Simulation summary

[HSE06@PBE] BiSb₃S₃Te₃ (Cm): calculated minimum direct energy gap = 0.525 eV
[HSE06@PBE] Li2AgAl3O6 (C2/m): calculated widest band gap in the vicinity of the Fermi level = 4.128 eV, calculated energy separation between the highest filled and lowest empty states = 4.128 eV